Computed values

Crystal	Symmetry	Case	Method	Remark	Result
ZrTiSi	I4/mmm	(001) surface, 7.3 Å film	r2SCAN+SOC	-	density of states within about 0.2 eV of the Fermi level 1.113 states/eV per atom
orthorhombic LaCoGe<sub>2</sub>	Cmcm, orthorhombic	-	HSE06	-	density of states within about 0.2 eV of the Fermi level 0.384 states/eV per atom
trigonal SrInAlGe<sub>2</sub>	P3m1, trigonal	-	r2SCAN	-	density of states within about 0.2 eV of the Fermi level 0.073 states/eV per atom
cubic Pt<sub>3</sub>In<sub>8</sub>Ga (111) surface	Pm-3m, cubic	11.1 Å film	PBEsol	doubtful	density of states within about 0.2 eV of the Fermi level 0.422 states/eV per atom
tetragonal BaAg<sub>2</sub>GaGe	P4/nmm, tetragonal	-	LDA	doubtful	density of states within about 0.2 eV of the Fermi level 0.471 states/eV per atom
orthorhombic MgZn<sub>6</sub>Ga<sub>2</sub> (010) surface	Immm, orthorhombic	11.1 Å film	PBEsol	-	density of states within about 0.2 eV of the Fermi level 0.343 states/eV per atom
La<sub>3</sub>Pt<sub>2</sub>Cu<sub>4</sub>	-	(001) film, about 8 Å thick ({10-11} on the underlying hexagonal axes), with Ni for the outermost Cu	PBEsol	-	density of states within about 0.2 eV of the Fermi level 0.447 states/eV per atom
monoclinic VNi<sub>5</sub> (110) surface	C2/m, monoclinic	6.3 Å film	HSE06	-	density of states within about 0.2 eV of the Fermi level 0.438 states/eV per atom
hexagonal Sc<sub>3</sub>NiGa<sub>3</sub>Ge<sub>2</sub>	P-62m, hexagonal	-	PBEsol	-	density of states within about 0.2 eV of the Fermi level 0.516 states/eV per atom; shear modulus (Hill average) 56.91 GPa; Young's modulus (Hill average) 144.0 GPa; elastic constant C11 155.3 GPa; elastic constant C12 82.49 GPa; elastic constant C13 63.57 GPa
rhombohedral BaSr<sub>2</sub>Cu	R-3m, rhombohedral	-	MS1	-	density of states within about 0.2 eV of the Fermi level 1.081 states/eV per atom; mean Fermi velocity 2.545 10⁵ m/s
rhombohedral Mg<sub>3</sub>Au<sub>2</sub>Ag<sub>2</sub> (10-11) surface	R-3m, rhombohedral	11.7 Å film	TASK	-	density of states within about 0.2 eV of the Fermi level 0.304 states/eV per atom
tetragonal Zr<sub>4</sub>NiCu (100) surface	I422, tetragonal	13.1 Å film	MGGAC	doubtful: the average over energy may be far from the value at the Fermi level itself, and can even change the other way	density of states within about 0.2 eV of the Fermi level 1.049 states/eV per atom
RbEuS2	R-3m	-	r2SCAN	-	density of states within about 0.2 eV of the Fermi level 0.555 states/eV per atom; mean Fermi velocity 1.429 10⁵ m/s; spin polarisation near the Fermi level 99.99 %; largest spin moment on one atom 6.100 μB
hexagonal VB<sub>2</sub>	-	-	PBEsol	-	density of states within about 0.2 eV of the Fermi level 0.396 states/eV per atom; mean Fermi velocity 5.007 10⁵ m/s
YRuSb2	P4/nmm	(100) surface, 13.0 Å film	r2SCAN	-	density of states within about 0.2 eV of the Fermi level 0.445 states/eV per atom
rhombohedral SnSi<sub>3</sub>C (11-20) surface	R3m, rhombohedral	5.5 Å film	HSE06	-	density of states within about 0.2 eV of the Fermi level 0.166 states/eV per atom